Computed values

We ran r²SCAN+D4 on YB in R-3m, No. 166 and found that its shear modulus G is 31 GPa and its tensile modulus is 82 GPa.

We ran r²SCANh, of the electrons alone, at long wavelengths on CaGe4O9 in C2, No. 5 and found that its linear birefringence is 0.028 and its index of refraction is 1.774.

When WS2 in P63/mmc is calculated with BSE on r²SCAN, the S K-edge linear dichroism is 0.36 Mb and the Bethe-Salpeter exciton binding energy E_b of the first S 1s absorption peak is -0.1 eV.

When the (001) surface of CoPtAl in Cmcm is calculated with r2SCAN, the surface energy is 1.67 J/m^2.

When LuMnSi in Pnma, No. 62 is calculated with r²SCAN, for the best-conducting or the mean polarisation (remark: above a zero of ε1 at 0.33 eV that is too damped to count), the E_pl of the lowest plasmon mode (best-conducting or average polarization) is 16.58 eV.

When Mg2CdO3 in P-3m1, No. 164 is calculated with perturbation theory (r²SCAN), the ε_inf specified in the AMSET settings is 3.8.

When Ba4UN4 in C2/m, No. 12 is calculated with r2SCAN, the D_calc is 5.82 g/cm3, the signed distance to the hull of all other phases (positive above) is -46 meV atom⁻¹, the cohesive energy per atom is 4.68 eV per atom and the density of states at the Fermi level is 0.31 per eV per atom.

We ran Eliashberg theory (on r²SCAN's linear response, with PBEsol's spin-orbit correction) on Th2Rh2Pb in P4/mbm, No. 127 and found that its λ × mean-squared phonon energy is 46.8 meV² and its logarithmic moment ω_log of the Eliashberg spectral function at the r2SCAN level, after any spin-orbit correction is 8.5 meV.